Computed values

Within PBEsol, CSi$_{5}$ in No. 44 is found to have a volume per atom of 16.3 A^3/atom.